Computed values

Q: What does ωB97M-V/C-PCM//B3LYP-D4 give for the aqueous oxidation of the Si-H bond of Si(BH3⁻)(SiH3)(OH)-H (a cluster model of silicon with boron) by HO2⁻ (3 additional explicit water molecules, 1 M etchant, stepwise oxidation) (remark: this method missed its lab check; continuum solvation is poor at so high a charge)?
A: The Gibbs energy barrier at 25 °C (largest rise from the reactants or any minimum reached first) is 87.6 kJ/mol and the log10 of the Eyring rate per bond in s⁻¹ (25 °C, 1 mol/L of etchant) is -2.6.

Q: What does r2SCAN ΔSCF on r2SCAN+rVV10 geometries give for an Al atom (in CH3Al; bonded to C, and to 4 Mo of the surface) of the adsorbed product of the step AlMe2* → AlMe* + Me* (earlier: AlMe3 monomer dissociates at its bond to Me) on clean Mo(110) surface (adsorbed at a surface density of 0.89 × 10¹⁴ per cm²) (remark: not checked against measurements; the product may have lower forms)?
A: The core-level Al 2p3/2 binding-energy shift (relative to Al bonded to 3 C in gaseous AlMe3, after adding the adsorbate-free surface's work function) is -2.79 eV, the initial-state part of the Al 2p3/2 shift (relative to Al bonded to 3 C in gaseous AlMe3, after adding the adsorbate-free surface's work function) is 0.88 eV and the final-state (screening) part of the Al 2p3/2 shift (relative to Al bonded to 3 C in gaseous AlMe3, after adding the adsorbate-free surface's work function) is -3.67 eV.

Task: estimate the RPBE-D3//r2SCAN+rVV10 result for Hf(NMe2)4 adsorbed on hydroxylated monoclinic HfO2(001), with 7.6 bridging OH per nm² (coverage 0.95 per nm², reacted: HfC8H25N4 (with H from the surface, on Hf and O)) (remark: not checked against measurements; other products may be lower).
Answer: reactive adsorption energy from the gas (negative if exothermic) -2.46 eV

Task: estimate the LAK on r2SCAN geometries result for an O atom (bonded to 1 In, 1 Ga and 1 Zn; 3.20 Å from the defect) at an O vacancy holding one H (charge -1; as H on metal; the missing O was bonded to 1 Ga and 3 Zn; nearest metals Ga at 1.7 Å, Zn at 1.8 Å, Zn at 2.1 Å, Ga at 3.7 Å and In at 3.7 Å) in a-InGaZnO4 at a low density of 4.75 g/cm³ (remark: such values missed their lab check; a learned potential made the glass; it may ionize in a larger cell; metals trap two of the electrons, and in HSE06 such forms are almost never as stable as charge +1).
Answer: quadrupole coupling C_Q of ¹⁷O 4.90 MHz

Q: What does r2SCAN give for the Σ73 (981)[-111] symmetric tilt grain boundary in bcc W (remark: this method missed its lab check)?
A: The grain boundary energy is 1.942 J/m² and the excess volume per area is 0.16 Å.

Task: estimate the B3LYP-D4/C-PCM with 12 explicit outer waters result for the aqueous [Cu(C3H5NO2S)(H2O)3] complex (square pyramidal, doublet, ligand bound by 1 amine N and 1 thiol S; ligand, in any protonation state: L-cysteinate).
Answer: mean bond length from Cu to the ligand's amine N 2.016 Å, mean bond length from Cu to the ligand's thiol S 2.321 Å, mean bond length from Cu to water 2.168 Å, number of hydrogen bonds donated to the outer waters 6 and number of hydrogen bonds accepted from the outer waters 7

Task: estimate the transition-state theory on r2SCAN+rVV10 (no better than guessing on published processes) result for the initial uptake of dichlorobis(cyclopentadienyl)hafnium with no inhibitor on pristine Cu(111) compared to a-SiO2 with a surface OH density of 4.1 per nm² (p_precursor = 10 Pa) (remark: this method missed its lab check on sticking probabilities; first steps on ideal surfaces, not a film's selectivity; one patch of a glass that a learned potential made; the limits are for a further step that takes 1 s or no time; the reference surface relaxed to a lower form; the slab has a lower form; this approach missed its lab check on selectivity; uptake on Cu(111) may be too high; uptake on SiO2 may be too low).
Answer: lower limit of log10 of the uptake rate on Cu(111) over that on SiO2 (150 °C) -3.1, lower limit of log10 of the uptake rate on Cu(111) over that on SiO2 (250 °C) -2.4, lower limit of log10 of the uptake rate on Cu(111) over that on SiO2 (350 °C) -1.7, upper limit of log10 of the uptake rate on Cu(111) over that on SiO2 (150 °C) 2.0, upper limit of log10 of the uptake rate on Cu(111) over that on SiO2 (250 °C) 3.0 and upper limit of log10 of the uptake rate on Cu(111) over that on SiO2 (350 °C) 3.4

Task: estimate the PBE0-D3(BJ)//ωB97X-D3(BJ) result for the gas-phase ion-pair formation e⁻ + GaF(OH)2 → Ga(OH)2⁺ + F⁻ + e⁻ (remark: not checked against measurements).
Answer: thermochemical threshold energy at 0 K 9.75 eV

Task: estimate the HSE06 result for monoclinic (P21/c) ZrO2 with Bi on 6.25% of the cation sites and compensating vacancies on 1.56% of the O sites (stress-free, one quasi-random Zr30Bi2O63 cell) (remark: not checked against measurements).
Answer: calculated band gap (counting any defect levels) 3.6 eV

Task: estimate the LAK on r2SCAN geometries result for a Zn atom (with a share of the trapped electrons; neighbours O at 1.96, 2.02 and 2.04 Å; nearest metal In at 2.63 Å; 2.3 Å from the defect) at interstitial H (charge -1; as a hydroxyl; nearest metals Zn at 2.3 Å, Zn at 2.3 Å, Zn at 2.5 Å, In at 2.7 Å and In at 3.1 Å) in amorphous 4:2:3 indium-gallium-zinc oxide (remark: such values missed their lab check; a learned potential made the glass; it may ionize in a larger cell; metals trap two of the electrons, and in HSE06 such forms are almost never as stable as charge +1).
Answer: quadrupole coupling C_Q of ⁶⁷Zn 9.7 MHz and field-gradient asymmetry η 0.44

Task: estimate the r2SCAN+rVV10 result for the reaction SiH3Cl(g) → SiH2Cl* + H* (dissociative adsorption) at facing atoms of two dimer rows (bare Si and bare Si) on (001)-oriented silicon with a clean 2×1 surface (A_cell = 2.36 nm²).
Answer: length of the new Si-Si bond in the product 2.33 Å and length of the new H-Si bond in the product 1.50 Å

Task: estimate the HSE06 on r2SCAN geometries result for interstitial Zn in a-SiCN:H with 39 at.% H (+2 charge state, Fermi level at the middle of the gap, averaged over supercells using the most stable site in each) (remark: not checked against measurements; the glass is a bond-switching model; the glass settled further in some cells).
Answer: solution energy (against a free Zn atom) 1.69 eV